| formula | symmetry | theory | shear modulus (Hill average) [GPa] | Young's modulus (Hill average) [GPa] | elastic constant C11 [GPa] | elastic constant C12 [GPa] | elastic constant C13 [GPa] | elastic constant C33 [GPa] |
|---|---|---|---|---|---|---|---|---|
| EuGaPb | P63/mmc | SevenNet-0 (machine-learned potential) | 10.94 | 30.01 | 54.41 | 38.27 | 32.76 | 42.35 |
| Fe2PdRu9 | P4/mmm | PET-OMat-S (machine-learned potential) | 157.0 | 384.8 | 379.5 | 162.8 | 161.7 | 373.6 |